Simulation summary

Mo diffusion along the Σ5 (210)[001] symmetric tilt grain boundary in fcc Rh
functional: DFT (PBEsol)
remark: the same calculation in r2SCAN missed its lab check
migration barrier of the pair of substitutional Mo and a vacancy on Rh sites (along [001]): 1.35 eV
migration barrier of the pair of substitutional Mo and a vacancy on Rh sites (along [1-20]): 1.67 eV
migration barrier of the Mo interstitial or interstitialcy (along [001]): 1.09 eV
migration barrier of the Mo interstitial or interstitialcy (along [1-20]): 1.37 eV